First-principles data

| Formula | Space group | System | Theory | Remark | Result |
|---|---|---|---|---|---|
| LaAuGe | P63mc | +1.6% uniaxial strain along [0001], other dimensions held | PBEsol | - | energy relative to the unstrained cell 1.775 meV/atom; uniaxial stress, positive in tension 1.425 GPa |
| B2 RuAl | - | +2.4% biaxial strain in the (001) plane | r2SCAN | doubtful | energy relative to the unstrained cell 15.67 meV/atom |
| zincblende ZnS | F-43m, no. 216 | +0.75% uniaxial strain along [111] | PBE | - | energy relative to the unstrained cell 0.376 meV/atom; uniaxial stress, positive in tension 0.839 GPa |
| zincblende AlAs | F-43m, no. 216 | +2.25% uniaxial strain along [111] | LAK | - | energy relative to the unstrained cell 5.211 meV/atom; uniaxial stress, positive in tension 3.152 GPa |
| ordered Sn₀.₂₅Si₀.₇₅ | P3m1, no. 156 | -1% biaxial strain in the (0001) plane | PET-MAD-S 1.6 (machine-learned potential) | - | energy relative to the unstrained cell 2.418 meV/atom; mean in-plane stress, positive in tension -1.665 GPa |
| NaPF₆ | Fm-3m, no. 225 | +4.5% biaxial strain in the (001) plane | CHGNet 0.3.0 (machine-learned potential) | - | energy relative to the unstrained cell 8.424 meV/atom; mean in-plane stress, positive in tension 1.754 GPa |
| HfSiC₂ | P-4m2, no. 115 | +2% biaxial strain in the (001) plane | r2SCAN | - | energy relative to the unstrained cell 8.822 meV/atom; mean in-plane stress, positive in tension 5.286 GPa |
| zincblende CdTe | - | +0.5% biaxial strain in the (001) plane | PBEsol | - | energy relative to the unstrained cell 0.131 meV/atom; mean in-plane stress, positive in tension 0.200 GPa |
| CaGaSiH | P3m1, no. 156 | +1.5% biaxial strain in the (0001) plane | r2SCAN | - | energy relative to the unstrained cell 4.520 meV/atom; mean in-plane stress, positive in tension 2.754 GPa |
| ordered Mg₀.₅Zn₀.₅O | R3m, no. 160 | +1.5% biaxial strain in the (0001) plane | rigid-ion Morse (force field) | - | energy relative to the unstrained cell 3.823 meV/atom; mean in-plane stress, positive in tension 3.390 GPa |
| rhombohedral Sb | - | -1% uniaxial strain along [1-100] | MACE-MPA-0 (machine-learned potential) | doubtful: it relaxed to a cell whose proportions differ from the given one's by over 8% | energy relative to the unstrained cell 0.437 meV/atom; uniaxial stress, positive in tension -0.432 GPa |
| zinc-blende ZnSe | F-43m | +1% biaxial strain in the (001) plane | PET-OMat-S+D3(BJ) (machine-learned potential) | - | energy relative to the unstrained cell 1.023 meV/atom; mean in-plane stress, positive in tension 0.724 GPa |